- clean (1̄11)-oriented monoclinic HfO₂ surface, surface Hf atom (bonded to 6 O, and to Cl of the adsorbate; 1.3 Å below the adsorbate-free surface's top heavy atom; one of 2 alike) beside intact adsorbed BCl3, at a coverage of 0.76/nm²: r²SCAN+rVV10 min. Hf-O bond distance 2.08 angstrom, longest Hf–O bond length 2.18 angstrom, length of the Hf-Cl bond to the adsorbed species 2.71 angstrom